tetragonal BeZnS2 (space group P-4m2), +3% equibiaxial strain in (001), other strain components zero by PBEsol → lowest optical-branch frequency at the BZ center (negative for an imaginary mode) 147.2 cm-1
orthorhombic ordered Ga0.5Al0.5S (space group Pnma) by PBEsol → lowest optical-branch frequency at the BZ center (negative for an imaginary mode) 42.51 cm-1, average ε_∞ 8.979, isotropic average of the lattice thermal conductivity tensor at room temperature 2.302 W/m-K, isotopically pure lattice thermal conductivity κ_pure at room temperature, averaged over x, y and z 2.313 W/m-K, static refractive index n(0) averaged over directions 2.996
CaLa2CoNi (space group Pm) by r2SCAN → V/N 26.5 Å^3/atom
hexagonal TiAuZn4 (space group P6/mmm) by r2SCAN+SOC → D(E) averaged from about 0.2 eV below to about 0.2 eV above E_F 0.483 states/eV per atom
monoclinic ordered Cs0.75Rb0.25PbBr3 (space group Pm) by MACE-MPA-0 (machine-learned potential) → K_0 11 GPa
tetragonal Mg2AuGaSe4 (space group I-42m), under 6 GPa by MN15 → calculated bandgap 3.66 eV
orthorhombic ordered AlP0.25As0.75 (space group Amm2) by r2SCAN → enthalpy of formation -0.66 eV per atom
triclinic ordered Pd4AuAl0.5In0.5 (space group P-1) by MACE-MPA-0 (machine-learned potential) → K_0 144 GPa